DFT results

compound, space group, functional, result
Ta2ReAl3, P63/mmc, r2SCAN, spin polarization of the current (negative for minority spin) 0.00 %; lowest Drude plasma frequency in any crystal direction 2.45 eV; largest principal value of the plasma frequency tensor 2.70 eV; ρ0λ 27.1 10⁻¹⁶ Ω m²; resistivity times electron mean free path along the axis where the product is smallest 25.7 10⁻¹⁶ Ω m²; resistivity scaling figure of merit ρ0 × λ (worst axis) 30.6 10⁻¹⁶ Ω m²
Al3CuHfSc, R-3m, r2SCAN, spin polarization of the current (negative for minority spin) -14 %; lowest Drude plasma frequency in any crystal direction 3.40 eV; largest principal value of the plasma frequency tensor 3.54 eV; ρ0λ 16.5 10⁻¹⁶ Ω m²; resistivity times electron mean free path along the axis where the product is smallest 16.3 10⁻¹⁶ Ω m²; resistivity scaling figure of merit ρ0 × λ (worst axis) 16.9 10⁻¹⁶ Ω m²
LaRu2Si2, I4/mmm, r2SCAN, spin polarization of the current (negative for minority spin) 0.00 %; lowest Drude plasma frequency in any crystal direction 3.37 eV; largest principal value of the plasma frequency tensor 5.50 eV; ρ0λ 16.8 10⁻¹⁶ Ω m²; resistivity times electron mean free path along the axis where the product is smallest 10.2 10⁻¹⁶ Ω m²; resistivity scaling figure of merit ρ0 × λ (worst axis) 24.6 10⁻¹⁶ Ω m²
uranium trialuminide, P63/mmc, r2SCAN, spin polarization of the current (negative for minority spin) 0.00 %; lowest Drude plasma frequency in any crystal direction 2.27 eV; largest principal value of the plasma frequency tensor 2.93 eV; ρ0λ 24.3 10⁻¹⁶ Ω m²; resistivity times electron mean free path along the axis where the product is smallest 20.1 10⁻¹⁶ Ω m²; resistivity scaling figure of merit ρ0 × λ (worst axis) 27.0 10⁻¹⁶ Ω m²
MnFeCo2, P4/mmm, r2SCAN, spin polarization of the current (negative for minority spin) 77 %; largest principal value of the plasma frequency tensor 4.48 eV; ρ0λ 14.1 10⁻¹⁶ Ω m²; resistivity scaling figure of merit ρ0 × λ (worst axis) 14.8 10⁻¹⁶ Ω m²; rms group velocity of electrons at the Fermi energy 4.28 10⁵ m/s; c-axis plasma energy ħω_p 4.48 eV
Co2CaSi2, Pnma, r2SCAN, spin polarization of the current (negative for minority spin) 0.00 %; lowest Drude plasma frequency in any crystal direction 1.87 eV; largest principal value of the plasma frequency tensor 3.66 eV; ρ0λ 19.3 10⁻¹⁶ Ω m²; resistivity times electron mean free path along the axis where the product is smallest 11.4 10⁻¹⁶ Ω m²; resistivity scaling figure of merit ρ0 × λ (worst axis) 41.4 10⁻¹⁶ Ω m²
Al7ZnRu5, P4/nmm, r2SCAN, spin polarization of the current (negative for minority spin) 0.00 %; lowest Drude plasma frequency in any crystal direction 1.28 eV; largest principal value of the plasma frequency tensor 4.97 eV; ρ0λ 17.6 10⁻¹⁶ Ω m²; resistivity times electron mean free path along the axis where the product is smallest 12.2 10⁻¹⁶ Ω m²; resistivity scaling figure of merit ρ0 × λ (worst axis) 152.4 10⁻¹⁶ Ω m²
Ni4Mo2Ta3, I4/mmm, r2SCAN, spin polarization of the current (negative for minority spin) 0.00 %; lowest Drude plasma frequency in any crystal direction 2.30 eV; largest principal value of the plasma frequency tensor 4.36 eV; ρ0λ 14.8 10⁻¹⁶ Ω m²; resistivity times electron mean free path along the axis where the product is smallest 11.3 10⁻¹⁶ Ω m²; resistivity scaling figure of merit ρ0 × λ (worst axis) 37.8 10⁻¹⁶ Ω m²
Hf11ZrNi12, Imm2, r2SCAN, spin polarization of the current (negative for minority spin) 0.00 %; lowest Drude plasma frequency in any crystal direction 3.12 eV; largest principal value of the plasma frequency tensor 4.09 eV; ρ0λ 16.0 10⁻¹⁶ Ω m²; resistivity times electron mean free path along the axis where the product is smallest 12.5 10⁻¹⁶ Ω m²; resistivity scaling figure of merit ρ0 × λ (worst axis) 20.7 10⁻¹⁶ Ω m²
Al4CoFe3, P4/mmm, r2SCAN, spin polarization of the current (negative for minority spin) 0.00 %; lowest Drude plasma frequency in any crystal direction 2.65 eV; largest principal value of the plasma frequency tensor 2.79 eV; ρ0λ 27.4 10⁻¹⁶ Ω m²; resistivity times electron mean free path along the axis where the product is smallest 24.2 10⁻¹⁶ Ω m²; resistivity scaling figure of merit ρ0 × λ (worst axis) 37.1 10⁻¹⁶ Ω m²
Ir2TcW, Ama2, r2SCAN, spin polarization of the current (negative for minority spin) 0.00 %; lowest Drude plasma frequency in any crystal direction 3.64 eV; largest principal value of the plasma frequency tensor 4.37 eV; ρ0λ 14.8 10⁻¹⁶ Ω m²; resistivity times electron mean free path along the axis where the product is smallest 12.0 10⁻¹⁶ Ω m²; resistivity scaling figure of merit ρ0 × λ (worst axis) 17.5 10⁻¹⁶ Ω m²
AlMoSi, Fdd2, r2SCAN, spin polarization of the current (negative for minority spin) 0.00 %; lowest Drude plasma frequency in any crystal direction 2.97 eV; largest principal value of the plasma frequency tensor 3.67 eV; ρ0λ 15.5 10⁻¹⁶ Ω m²; resistivity times electron mean free path along the axis where the product is smallest 13.4 10⁻¹⁶ Ω m²; resistivity scaling figure of merit ρ0 × λ (worst axis) 19.1 10⁻¹⁶ Ω m²
Ni12Ti3Sc, Im-3m, r2SCAN, spin polarization of the current (negative for minority spin) 0.00 %; lowest Drude plasma frequency in any crystal direction 2.89 eV; largest principal value of the plasma frequency tensor 2.89 eV; ρ0λ 28.8 10⁻¹⁶ Ω m²; resistivity times electron mean free path along the axis where the product is smallest 28.8 10⁻¹⁶ Ω m²; resistivity scaling figure of merit ρ0 × λ (worst axis) 28.8 10⁻¹⁶ Ω m²
Co2ZrSi2, Pbcm, r2SCAN, spin polarization of the current (negative for minority spin) 57 %; lowest Drude plasma frequency in any crystal direction 2.33 eV; largest principal value of the plasma frequency tensor 3.20 eV; ρ0λ 20.0 10⁻¹⁶ Ω m²; resistivity times electron mean free path along the axis where the product is smallest 14.3 10⁻¹⁶ Ω m²; resistivity scaling figure of merit ρ0 × λ (worst axis) 28.1 10⁻¹⁶ Ω m²
NiHf, Pmma, r2SCAN, spin polarization of the current (negative for minority spin) 0.00 %; lowest Drude plasma frequency in any crystal direction 3.27 eV; largest principal value of the plasma frequency tensor 5.25 eV; ρ0λ 13.3 10⁻¹⁶ Ω m²; resistivity times electron mean free path along the axis where the product is smallest 9.6 10⁻¹⁶ Ω m²; resistivity scaling figure of merit ρ0 × λ (worst axis) 21.5 10⁻¹⁶ Ω m²
RhNb, Pmma, r2SCAN, spin polarization of the current (negative for minority spin) 0.00 %; lowest Drude plasma frequency in any crystal direction 4.32 eV; largest principal value of the plasma frequency tensor 5.94 eV; ρ0λ 8.3 10⁻¹⁶ Ω m²; resistivity times electron mean free path along the axis where the product is smallest 6.7 10⁻¹⁶ Ω m²; resistivity scaling figure of merit ρ0 × λ (worst axis) 12.3 10⁻¹⁶ Ω m²